[HSE06@PBE] ordered InSe₀.₅S₀.₅, 2D sheet, two layers, turned 180°, Se over In: theoretical E_g (direct) = 1.944 eV
[r2SCAN] Co₆AgIr in P-6m2, no. 187, 1 + 1 superlattice: theoretical band gap E_g = 0.0 eV
[PET-OMAD-S (machine-learned potential)] SrLaGe₄ in P6/mmm, no. 191, 1 + 1 superlattice: C44 = 29.63 GPa, VRH Poisson's ratio = 0.392
[PBE] PdAuSn₄Bi₄ in C2, no. 5, 1 + 1 superlattice: theoretical band gap E_g = 0.0 eV